Task: estimate the DFT (r2SCAN) result for Y2CoPtAl4 (Amm2, orthorhombic).
Answer: density of states at the Fermi energy including spin-orbit interaction 0.58 per eV per atom and cohesive energy with SOC 4.81 eV/atom

Task: estimate the DFT (r2SCAN) result for Y5RuSn2 (Pnma, orthorhombic).
Answer: density of states at the Fermi energy including spin-orbit interaction 0.71 per eV per atom

Task: estimate the DFT (r2SCAN) result for Sc4SiC2Sb (P-6m2, hexagonal).
Answer: density of states at the Fermi energy including spin-orbit interaction 0.27 per eV per atom

Q: What does DFT (r2SCAN) give for PdSnGe (F-43m, cubic)?
A: The density of states at the Fermi energy including spin-orbit interaction is 0.35 per eV per atom.

Q: What does DFT (r2SCAN) give for IrAuZn2 (Cmmm, orthorhombic)?
A: The density of states at the Fermi energy including spin-orbit interaction is 0.23 per eV per atom.

Task: estimate the DFT (r2SCAN) result for V2RhPt (P4/mmm, tetragonal).
Answer: density of states at the Fermi energy including spin-orbit interaction 0.77 per eV per atom and cohesive energy with SOC 5.46 eV/atom

Q: What does DFT (r2SCAN) give for Sc2VIr5B2 (P4/mbm)?
A: The density of states at the Fermi energy including spin-orbit interaction is 0.24 per eV per atom and the cohesive energy with SOC is 6.54 eV/atom.

Q: What does DFT (r2SCAN) give for YIrIn (P-62m, hexagonal)?
A: The density of states at the Fermi energy including spin-orbit interaction is 0.63 per eV per atom.

Task: estimate the DFT (r2SCAN) result for Au8In2Si (Cm).
Answer: density of states at the Fermi energy including spin-orbit interaction 0.28 per eV per atom

Q: What does r²SCAN+rVV10 give for Y2Au2Bi (P4/mbm)?
A: The density of states at the Fermi energy including spin-orbit interaction is 0.42 per eV per atom.

Task: estimate the DFT (r2SCAN) result for PdAu6 (P4/mmm, tetragonal).
Answer: density of states at the Fermi energy including spin-orbit interaction 0.30 per eV per atom

Task: estimate the DFT (r2SCAN) result for Y3Mg3IrCuGa (P-6, hexagonal).
Answer: density of states at the Fermi energy including spin-orbit interaction 0.71 per eV per atom

Q: What does DFT (r2SCAN) give for YbHgSn (P6_3mc, hexagonal)?
A: The density of states at the Fermi energy including spin-orbit interaction is 0.44 per eV per atom.

Task: estimate the DFT (r2SCAN) result for Fe3Pd12Pt (P4/mmm, tetragonal).
Answer: density of states at the Fermi energy including spin-orbit interaction 0.73 per eV per atom

Q: What does DFT (r2SCAN) give for Rh3SnH (Pm-3m, cubic)?
A: The density of states at the Fermi energy including spin-orbit interaction is 0.52 per eV per atom.

Q: What does DFT (r2SCAN) give for AuZr4N3 (P6_3/mmc, hexagonal)?
A: The density of states at the Fermi energy including spin-orbit interaction is 0.37 per eV per atom.